Computed values

Calculations on the arsenic-antimony pair (As_{Ge}–Sb_{Ge}) in argutite (germanium oxide) (charge 0, atom: Sb with 6 O at 1.91 to 1.97 Å, part of the defect) with HSE06 ΔSCF on r²SCAN geometries (remark: such values missed their lab check, which had only other elements) yield a ΔEB(Sb 3d) relative to Sb_Ge (q = +1) of -0.74 eV.
With HSE06 ΔSCF on r²SCAN geometries, we obtain for a vacancy of Sb in zinc-blende GaSb (F-43m) (charge -1, atom: Sb with 4 Ga at 2.64 to 2.70 Å, 4.3 Å from the defect) (remark: such values missed their lab check, which had only other elements; metastable, as the same atoms form a lower defect; one k-point can split like atoms by about 0.3 eV) a Sb 3d core-level shift relative to the perfect crystal of -0.35 eV.